Compound	Functional	Remark	Log10 of the forward rate constant in s⁻¹ (200 °C)	Log10 of the forward rate constant in s⁻¹ (300 °C)	Log10 of the forward rate constant in s⁻¹ (400 °C)	Log10 of the backward rate constant in s⁻¹ (300 °C, per site at unit coverages)
*CH3CHCHC → *CH3CCHC + *H over Co(0001)	harmonic transition-state theory on rev-vdW-DF2	this method missed its lab check on barriers	9.9	10.5	10.9	9.0